Within the bands' velocities (r2SCAN, with PBEsol's spin-orbit correction), Ta5N6 (space group P63/mcm, #193) is found to have a plasma frequency ωp (r²SCAN, with any spin-orbit correction) of 2.92 eV.
BiSc5Se4 (space group Immm, #71) was studied in the bands' velocities (r2SCAN, with PBEsol's spin-orbit correction), where its plasma frequency ωp (r²SCAN, with any spin-orbit correction) equals 4.26 eV.
Within the bands' velocities (r2SCAN, with PBEsol's spin-orbit correction), Hf2ZrB4 (space group Immm, #71) (spin-orbit: if heavy) is found to have a plasma frequency ωp (r²SCAN, with any spin-orbit correction) of 4.22 eV.
CsY4BiTe4 (space group R3m, #160) (spin-orbit: if heavy) was studied in the bands' velocities (r2SCAN, with PBEsol's spin-orbit correction), where its plasma frequency ωp (r²SCAN, with any spin-orbit correction) equals 2.89 eV.
HfTiCuGa2Al3 (space group Pmm2, #25) (spin-orbit: if heavy) was studied in the bands' velocities (r2SCAN, with PBEsol's spin-orbit correction), where its plasma frequency ωp (r²SCAN, with any spin-orbit correction) equals 4.94 eV.
TiP-type HfP (space group P63/mmc) (spin-orbit: if heavy) was studied in the bands' velocities (r2SCAN, with PBEsol's spin-orbit correction), where its plasma frequency ωp (r²SCAN, with any spin-orbit correction) equals 3.04 eV.
OsB (space group P-6m2, #187) (spin-orbit: if heavy) was studied in the bands' velocities (r2SCAN, with PBEsol's spin-orbit correction), where its plasma frequency ωp (r²SCAN, with any spin-orbit correction) equals 6.51 eV.
Within the bands' velocities (r2SCAN, with PBEsol's spin-orbit correction), Y3C12Sb2 (space group P-3m1, #164) (spin-orbit: if heavy) is found to have a plasma frequency ωp (r²SCAN, with any spin-orbit correction) of 3.80 eV.
Hf2CdN (space group P63/mmc) (spin-orbit: if heavy) was studied in the bands' velocities (r2SCAN, with PBEsol's spin-orbit correction), where its plasma frequency ωp (r²SCAN, with any spin-orbit correction) equals 3.99 eV.
Zr2Sn (space group P63/mmc, #194) (spin-orbit: if heavy) was studied in the bands' velocities (r2SCAN, with PBEsol's spin-orbit correction), where its plasma frequency ωp (r²SCAN, with any spin-orbit correction) equals 1.65 eV.
Within the bands' velocities (r2SCAN, with PBEsol's spin-orbit correction), Li3Pt4Ge (space group I4/mmm, #139) (spin-orbit: if heavy) is found to have a plasma frequency ωp (r²SCAN, with any spin-orbit correction) of 5.37 eV.
Within the bands' velocities (r2SCAN, with PBEsol's spin-orbit correction), Ta2NbRe2 (space group I4/mmm, #139) (spin-orbit: if heavy) is found to have a plasma frequency ωp (r²SCAN, with any spin-orbit correction) of 4.87 eV.